Computed values

optB88-vdW//r2SCAN+rVV10 run on NH2/NH-terminated amorphous Si3N4 (4.3 NH2/nm², 4.3 NH/nm²), tetrakis(dimethylamido)hafnium adsorbed on a full inhibitor layer of octylphosphonic acid (bound by OctPO3H2 + NH2* → PC8H18O3* + NH3; 4.3 per nm²), cell footprint 1.16 nm² (remark: not checked against measurements; one patch of a glass that a learned potential made; the slab has a lower form) finished: adsorption energy of the intact molecule, negative when bound = -0.86 eV